bcc W(110) roughened by 0.25 monolayer of its own atoms on random lattice sites, averaged over 2 configurations, surface cell area 114 Å²
functional: PBEsol + SOC + Boltzmann transport
remark: the same calculation in r2SCAN missed its lab check
diffuse scattering fraction 1 - p (0 for specular scattering): 0.713
surface-scattering contribution to the resistivity–thickness product per surface, thick-film limit, averaged over current directions: 11.24 μΩ cm nm
excess resistivity × film thickness per surface, thick-film limit, for current flow along [001]: 13.38 μΩ cm nm
excess resistivity × film thickness per surface, thick-film limit, for current flow along [1-10]: 9.08 μΩ cm nm

Al-terminated θ-CuAl2(110) with 4.3 Cl atoms per nm², deposited at random and annealed, mean of 2 samples, cut with its top layer 1.35 Å above the next (Al) layer, termination variant 1, 163 Å² surface cell
functional: PBEsol + Boltzmann transport
remark: the same calculation in r2SCAN missed its lab check on pure metals
diffuse scattering fraction 1 - p (0 for specular scattering): 0.697
surface-scattering contribution to the resistivity–thickness product per surface, thick-film limit, averaged over current directions: 8.71 μΩ cm nm
excess resistivity × film thickness per surface, thick-film limit, for current flow along [001]: 8.49 μΩ cm nm
excess resistivity × film thickness per surface, thick-film limit, for current flow along [1-10]: 8.91 μΩ cm nm